compound; symmetry; theory; magnetization M [Bohr magnetons per atom]
PbGdF5; C2/c; r2SCAN; 1.00
CoPd4Al5; P4/mmm; r2SCAN; 0.09
monoclinic Sn2FeLa8; C2/m; r2SCAN; 0.13
AgNiSe3; C2/m; r2SCAN; 0.00
RaSrN4; C2; r2SCAN; 0.00
hexagonal AlRhTi; P6_3/mmc; r2SCAN; 0.00
hexagonal GaVNbC; P-6m2; r2SCAN; 0.00
cubic Ca6Ge2ON; Fm-3m; r2SCAN; 0.00
tetragonal ZnIr3Fe2; P4/mmm; r2SCAN; 1.52
orthorhombic Pt2FeW; Pmmm; r2SCAN; 0.00
orthorhombic FeYO3; -; r²SCAN+U; 0.00
Rb3Pa2O5F2; I4/mmm; r2SCAN; 0.08